{"compound": "hexagonal CuScSi", "space_group": "P6_3/mmc, hexagonal", "system": "+1.6% biaxial strain in the (0001) plane, other dimensions held", "method": "r2SCAN-L", "density of states N(E) averaged over approximately EF ± 0.2 eV [states/eV per atom]": 0.398, "energy difference ΔE with respect to the unstrained lattice [meV/atom]": 6.750, "mean in-plane stress (negative in compression) [GPa]": 4.673}
{"compound": "rhombohedral Hg3MgS2Se2", "space_group": "R3m, rhombohedral", "method": "MACE-MPA-0 (machine-learned potential)", "ΔEf [eV per atom]": -0.30}
{"compound": "tetragonal CdMgS2", "space_group": "P-4m2, tetragonal", "method": "BLYP", "average volume per atom [A^3/atom]": 25.5}
{"compound": "monoclinic Ga2Na2SeTe3", "space_group": "C2, monoclinic", "method": "optPBE-vdW", "average volume per atom [A^3/atom]": 32.8}